Simulation summary

[optB88-vdW//rev-vdW-DF2] surface reaction CHNH₂* → CNH₂* + H* on the Al-terminated γ-TiAl(110) surface (remark: not checked against measurements): reaction energy for separately adsorbed reactants and products = -0.67 eV
[optB88-vdW//r²SCAN+rVV10] clean (110) facet of W, reaction Mo(C6H6)2 → Mo(C6H6)* + C6H6*, 1.13 nm² cell (remark: not checked against measurements; a structure isn't fully relaxed): reaction energy before product desorption, relative to the separated reactants = -4.71 eV
[r²SCAN+rVV10//rev-vdW-DF2] the reaction CH3C(CH)CHC(CH2)CH3* → CH3C(CH)CHC(CH)CH3* + H* on Ru(10-15) (remark: not checked against measurements): reaction energy for separately adsorbed reactants and products = -0.39 eV
[optB88-vdW//rev-vdW-DF2] Rh(CH₂CHCH₂)₃* → Rh(CH₂CHCH₂)₂(CH₂CHCH)* + H* on Rh(111) (remark: this method puts whole depositions too far uphill): reaction energy for separately adsorbed reactants and products = -2.21 eV
[optB88-vdW//rev-vdW-DF2] F atom transfer from adsorbed SiH₃F to the Si-terminated Mo₅Si₃(110) surface, leaving SiH₃* (remark: not checked against measurements): reaction energy for separately adsorbed reactants and products = -0.18 eV
[RPBE//rev-vdW-DF2] SiC* → C* + Si* on the Al-terminated (100) surface of RuAl (remark: not checked against measurements): reaction energy for separately adsorbed reactants and products = -0.06 eV
[ωB97M-V//r²SCAN+rVV10] amorphous Si₃N₄ film surface with NH₂ and NH site densities of 4.3 and 4.3 nm⁻², respectively, reaction Ru(chd)(CO)3 → RuC9H8O3(NH2)* (in which the surface's Si-N bond parts, with what it took from the surface in brackets; Ru(chd)(CO)3 = tricarbonyl(1,3-cyclohexadiene)ruthenium), 1.16 nm² cell (remark: not checked against measurements; its edge-sharing tetrahedra may be unusually reactive; one patch of a glass that a learned potential made; the slab has a lower form): reaction energy before product desorption, relative to the separated reactants = -0.59 eV
[RPBE//rev-vdW-DF2] the reaction CH3CCH* → CH2CCH* + H* on Si-terminated hexagonal MoSi2(10-11) (remark: not checked against measurements): reaction energy for separately adsorbed reactants and products = 0.20 eV
[RPBE//rev-vdW-DF2] scission of SiH₂CH₃* into SiHCH₃* and H* on Si-terminated MnP-type RhSi(011) (cell axes ordered b < a < c) (remark: not checked against measurements): reaction energy for separately adsorbed reactants and products = -0.11 eV
[rev-vdW-DF2] reaction Rh(acac)(CO)* → Rh(acac)* + CO* on Al/Rh-terminated RhAl(110), acac: acetylacetonate (remark: this method puts whole depositions too far uphill): reaction energy for separately adsorbed reactants and products = 0.19 eV
[r²SCAN+rVV10//rev-vdW-DF2] reaction SiIN(CH3)2* → N(CH3)2* + SiI* on Si/Ti-terminated C54-TiSi2(131) (axes a < b < c) (remark: not checked against measurements; a bond is so stretched that an adsorbate may be little more than its pieces; the surface itself rearranges): reaction energy for separately adsorbed reactants and products = 0.97 eV
[RPBE//r²SCAN+rVV10] bare TiN(100), reaction Si(nPr)Cl3 → Si(nPr)Cl2* + Cl* (Si(nPr)Cl3 = trichloro(propyl)silane), 1.16 nm² cell (remark: not checked against measurements): reaction energy before product desorption, relative to the separated reactants = -0.11 eV
[r²SCAN+rVV10//rev-vdW-DF2] surface reaction CH₃N(C)CH₂CNCH₂* + O* ⟶ CH₃N(C)CH₂CNCH* + OH* on the Ni(111) slab (remark: not checked against measurements): reaction energy for separately adsorbed reactants and products = -0.12 eV
[rev-vdW-DF2] *Al(C₂H₅)₃I + *TiI₃ → *Al(C₂H₅)₂I + *Ti(C₂H₅)I₃ on Al-terminated Al₃Ti(110) (remark: this method puts whole depositions too far uphill): reaction energy for separately adsorbed reactants and products = -0.37 eV
[r²SCAN+rVV10] 2×1-reconstructed Si(001), otherwise H-terminated, reaction SnCl4(g) → SnCl3* + Cl* (dissociative adsorption) at the two atoms of one dimer (bare Si and bare Si), 2.36 nm² cell (remark: not checked against measurements): ΔE_rxn from the separated reactants to the product = -3.36 eV
[r²SCAN+rVV10//rev-vdW-DF2] CH₂CHC* → CHCHC* + H* on Ni/Si-terminated NiSi(111) (remark: not checked against measurements): reaction energy for separately adsorbed reactants and products = -0.26 eV
[RPBE//rev-vdW-DF2] MoO₂Cl* decomposition to MoOCl* + O* over Mo/N-terminated β-Mo₂N(001) (remark: this method puts whole depositions too far uphill): reaction energy for separately adsorbed reactants and products = 0.40 eV
[r²SCAN+rVV10//rev-vdW-DF2] the reaction OBO* → BO* + O* on Ir(111) (remark: not checked against measurements): reaction energy for separately adsorbed reactants and products = 0.71 eV
[PBE0-D3(BJ) on r²SCAN+rVV10 geometries] organosilicate glass (SiCOH) with two methyl groups to three Si (modelled as Si27C18O45H54), reaction Si-CH3 + HBr → Si-Br + CH4 of one molecule with one Si-CH3 bond, at one 1.85 Å bond picked as typical, with the attacked Si bonded to 3 O and 1 C, and the leaving C to 3 H and 1 Si at angles of 108°, 112° and 113° to the bond (remark: the same calculation in r2SCAN+rVV10 missed its lab check on reaction energies; the glass is a bond-switching model): reaction energy (relative to the gas-phase molecule and pristine glass, by-product in the gas phase, negative if exothermic) = -1.00 eV
[optB88-vdW//rev-vdW-DF2] surface reaction MoCl₅* + Al* ⟶ MoCl₄* + AlCl* on the Mo(111) slab (remark: this method puts whole depositions too far uphill): reaction energy for separately adsorbed reactants and products = -0.40 eV
[optB88-vdW//rev-vdW-DF2] decomposition of adsorbed CH₃CCN(CH₃)CH₃ to adsorbed N(CH₃)₂ and adsorbed CH₃CC on Al/Ni-terminated NiAl(110) (remark: not checked against measurements): reaction energy for separately adsorbed reactants and products = -0.03 eV
[rev-vdW-DF2] the reaction cyclo[CCHCH2CHCHCHCHCH]* → cyclo[CCCH2CHCHCHCHCH]* + H* on Cu(111) (remark: not checked against measurements): reaction energy for separately adsorbed reactants and products = 0.27 eV
[r²SCAN+rVV10//rev-vdW-DF2] reaction Ta(N(CH3)2)3(NH)* + H* → Ta(N(CH3)2)2(NH)* + HN(CH3)2* on N-terminated ε-TaN(10-11) (remark: this method puts whole depositions too far uphill): reaction energy for separately adsorbed reactants and products = -0.01 eV
[r²SCAN on r²SCAN+rVV10 geometries] organosilicate glass (SiCOH) with 25% of its bridges as Si-CH₂-Si (Si₃₂C₁₆O₄₈H₃₂ model), reaction Si-O + HF → Si-F + H-O of one molecule with one Si-O bond, at one 1.63 Å bond picked for a low transition state, with the attacked Si bonded to 3 O and 1 C, and the leaving O to 2 Si at an angle of 138° to the bond (remark: the same calculation in r2SCAN+rVV10 missed its lab check on reaction energies; the glass is a bond-switching model): reaction energy relative to the gas-phase molecule and the pristine glass (negative = exothermic) = -0.34 eV
[optB88-vdW//r²SCAN+rVV10] a-MoO₃ surface (4.1 OH nm⁻²) representing the native oxide of molybdenum, reaction O-H* + Ru(acac)2(CO)2 → O-Ru(acac)(CO)2* + Hacac (Ru(acac)2(CO)2 = bis(acetylacetonato)dicarbonylruthenium), 1.46 nm² cell (remark: not checked against measurements; one patch of a glass that a learned potential made): ΔE_r for non-interacting reactants going to non-interacting products = -0.66 eV
[RPBE//rev-vdW-DF2] H atom transfer from adsorbed CH₃C(CH)NH₂ to the Si-terminated CoSi₂(111) surface, leaving CH₃C(CH)NH* (remark: not checked against measurements): reaction energy for separately adsorbed reactants and products = -0.57 eV
[optB88-vdW//rev-vdW-DF2] the reaction AlH(Me-amd)* → AlH* + Me-amd* on Al-terminated θ-CuAl2(001), Me-amd: N,N'-dimethylacetamidinate (remark: this method puts whole depositions too far uphill): reaction energy for separately adsorbed reactants and products = 0.09 eV
[optB88-vdW//r²SCAN+rVV10] a-HfO₂ with a surface OH coverage of 6.7 per nm², reaction [C2F3O2]* + HfCl4 → Cl* + [C2F3O2]HfCl3* at a full inhibitor layer of CF3COOH (bound by CF3COOH + OH* → C2O2F3* + H2O; 4.2 per nm²), less one molecule per cell,, 1.19 nm² cell (remark: not checked against measurements; one patch of a glass that a learned potential made): reaction energy before product desorption, relative to the separated reactants = -0.54 eV
[RPBE//r²SCAN+rVV10] disordered RuO2 layer on Ru(0001), with 3.8 OH per nm² (a model of ruthenium's native oxide), reaction O-H* + TiCl4 → O-TiCl3* + HCl, 1.57 nm² cell (remark: not checked against measurements; a structure isn't fully relaxed; its electronic state is in doubt; one patch of a glass that a learned potential made; other bonds change too): reaction energy before product desorption, relative to the separated reactants = 1.01 eV, ΔE_r for non-interacting reactants going to non-interacting products = 0.89 eV
[RPBE//rev-vdW-DF2] the reaction SiCl2F* → SiCl2* + F* on Si-terminated NiSi2(111) (remark: not checked against measurements): reaction energy for separately adsorbed reactants and products = 0.14 eV
[RPBE//rev-vdW-DF2] H₂(a) → 2 H(a) step on a Mo₃Si(110) slab with Si termination (remark: not checked against measurements): reaction energy for separately adsorbed reactants and products = 0.30 eV
[RPBE//rev-vdW-DF2] the reaction Ta(CH3NCH2)* → Ta* + CH3NCH2* on Si-terminated TaSi2(10-12) (remark: this method puts whole depositions too far uphill): reaction energy for separately adsorbed reactants and products = 1.10 eV